Within DFT-r2SCAN, NaAg3Hf2O6 (P6322) is found to have a mean atomic volume of 15 Å³ per atom.